formula & symmetry & method & remark & result \\
\hline
triclinic Ca$_{10}$N$_{4}$Se$_{3}$S & P1 & r2SCAN+D4 & doubtful & hole effective mass (harmonic mean over directions) 0.722 m_0 \\
monoclinic Ga₃TeSeS & Cm & HSE06+D3 & - & calculated VBM–CBM gap 1.80 eV \\